Calculated properties

crystal; case; theory; remark; shortest bond length Ni-Si [Å]; longest bond length Ni-Si [Å]; bond length Ni-O (to the adsorbate) [Å]
clean NiSi(010) (Pnma setting, b the shortest axis); "surface Ni atom (bonded to 4 Si, and to O of the adsorbate; 0.1 Å above the adsorbate-free surface's top heavy atom) beside intact adsorbed EtCOOH, coverage 0.89 per nm²"; r2SCAN+rVV10; "the thin slab distorts; the surface is metastable, as it has a lower form; at best metastable, as a reacted form is lower; a bond of the surface opens"; 2.23; 2.31; 2.08